Calculated properties

a 2-atom Mg cluster on α-cristobalite SiO2(101) with 4.9 F per nm², lowest flat-lying form by r²SCAN+rVV10 => shortest Mg-Mg bond length in the cluster 3.47 Å, d_min(F_surf) 3.74 Å, Q_Bader of the cluster 0.13 e, Hirshfeld net spin population N↑ − N↓ of the cluster 0.0 μB, cluster–substrate binding energy excluding the relaxation of the detached cluster (positive = bound) 0.24 eV